| Crystal | Case | Functional | Remark | Stable defect charge at E_F = 0, with E_F measured from the VBM of bixbyite In2O3 [e] |
|---|---|---|---|---|
| O vacancy with 2 N in place of 2 O beside it near the interface of amorphous Al2O3 on bixbyite In2O3(001) | located in bixbyite-type In2O3 at a distance of 0.0 Å from interface 1 | TASK | one site in one model; shallow levels aren't counted; involves a charge at which two N have bonded as N2 or its anion; the defect moves or rebonds away from this site; includes a wider rearrangement of the stack; a charge that is stable in HSE06 wasn't tried in r2SCAN | 6 |